DFT results

Task: estimate the r2SCAN+rVV10 result for C18H24Br4I2S8 [C2/m].
Answer: m*_DOS (electrons) 3.4 mₑ, Nc at 300 K 1.5e+20 per cm³, energy of the next conduction band above the lowest one 1.60 eV, hole effective mass 4.9 mₑ, valence-band density-of-states effective mass 6.4 mₑ and VB effective density of states at 300 K 4e+20 per cm³

Q: What does r2SCAN+U give for B₂Ba₂CoO₆ [C2/m]?
A: The m*_DOS (electrons) is 30 mₑ, the Nc at 300 K is 4.1e+21 per cm³, the splitting between the lowest CB and the next like-spin CB is 0.94 eV, the hole effective mass is 5.1 mₑ, the valence-band density-of-states effective mass is 7.8 mₑ and the VB effective density of states at 300 K is 5.4e+20 per cm³.

Q: What does r2SCAN+U give for AlMoO₈Sr₄ [Cmmm]?
A: The m*_DOS (electrons) is 2.7 mₑ, the Nc at 300 K is 1.1e+20 per cm³, the splitting between the lowest CB and the next like-spin CB is 0.16 eV, the valence-band density-of-states effective mass is 18 mₑ, the VB effective density of states at 300 K is 1.9e+21 per cm³ and the VB1–VB2 splitting in the spin channel of the VBM is 1.18 eV.

Q: What does r2SCAN give for BaBiZnF7 [P21/c]?
A: The m*_DOS (electrons) is 3.9 mₑ, the Nc at 300 K is 1.9e+20 per cm³, the energy of the next conduction band above the lowest one is 0.00 eV, the hole effective mass is 9.6 mₑ, the valence-band density-of-states effective mass is 8.7 mₑ and the VB effective density of states at 300 K is 6.5e+20 per cm³.

Q: What does r2SCAN+rVV10 give for RbAuUSeS2 [Cmcm]?
A: The m*_DOS (electrons) is 5.1 mₑ, the Nc at 300 K is 2.9e+20 per cm³, the splitting between the lowest CB and the next like-spin CB is 0.14 eV, the hole effective mass is 3.5 mₑ, the valence-band density-of-states effective mass is 4.9 mₑ and the VB effective density of states at 300 K is 2.7e+20 per cm³.

Task: estimate the r2SCAN result for CsRbNbF6 [P-31c].
Answer: m*_DOS (electrons) 32 mₑ, Nc at 300 K 4.6e+21 per cm³, splitting between the lowest CB and the next like-spin CB 0.00 eV, E_CBM(opposite spin) − E_CBM 0.43 eV, valence-band density-of-states effective mass 24 mₑ and VB effective density of states at 300 K 2.9e+21 per cm³

Task: estimate the r2SCAN+rVV10 result for K3BiSe3 [P213].
Answer: m*_DOS (electrons) 7.0 mₑ, Nc at 300 K 4.6e+20 per cm³, energy of the next conduction band above the lowest one 0.00 eV, hole effective mass 7.5 mₑ, valence-band density-of-states effective mass 13 mₑ and VB effective density of states at 300 K 1.2e+21 per cm³

Task: estimate the r2SCAN result for As₂O₈ScTl₃ [P-3m1].
Answer: m*_DOS (electrons) 0.99 mₑ, Nc at 300 K 2.5e+19 per cm³, energy of the next conduction band above the lowest one 1.03 eV, hole effective mass 2.1 mₑ, valence-band density-of-states effective mass 11 mₑ and VB effective density of states at 300 K 8.6e+20 per cm³